formula  space group  case  method  result
MgPt3Se8  R-3m  -  r2SCAN+D3(BJ)  minimum optical phonon frequency ω_min at the Γ point (imaginary modes negative) 57.26 1/cm
WNb4  C2/m  -  DFT (PBEsol)  minimum optical phonon frequency ω_min at the Γ point (imaginary modes negative) 113.1 1/cm
Ag3AuIn2  Amm2, orthorhombic  -  DFT (PBEsol)  minimum optical phonon frequency ω_min at the Γ point (imaginary modes negative) 66.00 1/cm; e-ph coupling constant 0.350; mean free path l_e of conduction electrons at room temperature 14.56 nm
CdGa4P4Se  R3m, rhombohedral  -  DFT (PBEsol)  minimum optical phonon frequency ω_min at the Γ point (imaginary modes negative) 35.37 1/cm
Cu2InLaO4  P-3m1, trigonal  -3% (0001) biaxial strain  DFT (PBEsol)  minimum optical phonon frequency ω_min at the Γ point (imaginary modes negative) 30.61 1/cm
AgAuRb2Se2  C2/m, monoclinic  -  optB88-vdW  minimum optical phonon frequency ω_min at the Γ point (imaginary modes negative) 17.05 1/cm
Si3CSn2  Imm2  -  DFT (r2SCAN)  minimum optical phonon frequency ω_min at the Γ point (imaginary modes negative) 65.29 1/cm
As4La3Y  Cmmm, orthorhombic  in the unit cell of La3YSb4  DFT (PBEsol)  minimum optical phonon frequency ω_min at the Γ point (imaginary modes negative) 61.96 1/cm
Ge2NbSc2Ti  P-4m2, tetragonal  -  DFT (PBEsol)  minimum optical phonon frequency ω_min at the Γ point (imaginary modes negative) 123.1 1/cm; ρ_ph(300 K) in the ab plane 45.50 uOhm cm; phonon-limited electrical resistivity ρ_c at room temperature 79.45 uOhm cm; e-ph coupling constant 0.335; mean free path l_e of conduction electrons at room temperature 3.309 nm
CMo2Si2Sr  P4/mmm, tetragonal  [100], [001] shear strain component = +2.4%  DFT (PBEsol)  minimum optical phonon frequency ω_min at the Γ point (imaginary modes negative) 137.2 1/cm
ordered AlAs0.75Sb0.25  P3m1, trigonal  -  GFN1-xTB (tight binding)  minimum optical phonon frequency ω_min at the Γ point (imaginary modes negative) -31.88 1/cm
L12 Pd3Sn  Pm-3m  +1.5% biaxial strain in the (111) plane, other dimensions held  DFT (r2SCAN)  minimum optical phonon frequency ω_min at the Γ point (imaginary modes negative) 92.23 1/cm
NiPdSb  F-43m, cubic  -  MACE-MPA-0 (machine-learned potential)  minimum optical phonon frequency ω_min at the Γ point (imaginary modes negative) 112.0 1/cm
Cs2Li4BiSb  Pmm2  -  DFT (PBEsol)  minimum optical phonon frequency ω_min at the Γ point (imaginary modes negative) 32.26 1/cm
Cr2Ti  Fd-3m, cubic  -1.5% (001) biaxial strain  DFT (PBEsol)  minimum optical phonon frequency ω_min at the Γ point (imaginary modes negative) 233.3 1/cm
Ga2O6SiZn  P-3m1, trigonal  -  r2SCAN+D3(BJ)  minimum optical phonon frequency ω_min at the Γ point (imaginary modes negative) 43.49 1/cm